DFT results

| crystal | space group | case | theory | result |
|---|---|---|---|---|
| B2Cu2S3Se | C2 | (30-1)-oriented surface | r²SCAN | surface energy 0.41 J/m2 |
| Heusler Co2FeGe | Fm-3m | - | r2SCAN, with independent particles | film's extinction coefficient k at 193 nm 2.04; film's refractive index n at 193 nm 2.20; thickness for an optical density of 3 at 193 nm 51 nm |